Crystal & Case & Functional & Remark & Result \\
\hline
wurtzite CdSe (P63mc) with Ga on 6.25% of the Cd sites (1.1×10²¹ cm⁻³) & periodic array of neutral dopants, at the undoped r2SCAN+rVV10 lattice, no spin-orbit coupling & HSE06 on r2SCAN geometries & this method missed its lab check & optical effective mass for E ∥ c (pure host, rigid bands, equal electron count) 0.422 m_e; m*_opt ⊥ c (undoped host, rigid bands, same n) 0.454 m_e \\
1.4×10²¹ cm⁻³ Be-doped GaAlAs2 (P-4m2 host, Al-site dopant fraction 12.5%) & ordered alloy, neutral dopants in a periodic supercell, undoped r2SCAN lattice parameters, without SOC & LAK on r2SCAN geometries & the same calculation in HSE06 missed its lab check & Drude optical mass parallel to c for the rigid valence bands of the undoped host with the same number of holes 0.527 m_e; rigid-band basal-plane (⊥ c) hole optical mass of the dopant-free host at the same carrier concentration 0.525 m_e \\
Zn2SnO4 (P4122) with H replacing 3.12% of the O atoms, i.e. 1.5×10²¹ H atoms per cm³ & dopants neutral and periodically repeated, neighbours 3 Zn and 1 Sn, cell held at the undoped r2SCAN lattice, Wyckoff site symmetry 1, SOC off & r2SCAN & the same calculation in HSE06 missed its lab check & optical effective mass for E ∥ c (pure host, rigid bands, equal electron count) 0.465 m_e; m*_opt ⊥ c (undoped host, rigid bands, same n) 0.474 m_e \\
Be-doped Si3Ge (P-4m2, 6.25% of Ge sites substituted, 7.5×10²⁰ cm⁻³) & ordered alloy, neutral dopants in a periodic supercell, undoped r2SCAN lattice parameters, without SOC & TASK on r2SCAN geometries & the same calculation in HSE06 missed its lab check & Drude optical mass parallel to c for the rigid valence bands of the undoped host with the same number of holes 0.344 m_e; rigid-band basal-plane (⊥ c) hole optical mass of the dopant-free host at the same carrier concentration 0.343 m_e \\
Be-doped InAlP2 (P-4m2, 3.12% of In sites substituted, 3.4×10²⁰ cm⁻³) & ordered alloy, neutral dopants in a periodic supercell, undoped r2SCAN lattice parameters, without SOC & TASK on r2SCAN geometries & the same calculation in HSE06 missed its lab check & Drude optical mass parallel to c for the rigid valence bands of the undoped host with the same number of holes 0.680 m_e; rigid-band basal-plane (⊥ c) hole optical mass of the dopant-free host at the same carrier concentration 0.540 m_e \\